Simulation summary

Calculations on monoclinic Mg2V4B10F (space group #12) with DFT (r2SCAN) yield a formation energy from the elements of -0.82 eV/atom.
With DFT (r2SCAN), we obtain for trigonal Nb7N9 (space group #152) a formation energy from the elements of -1.16 eV/atom.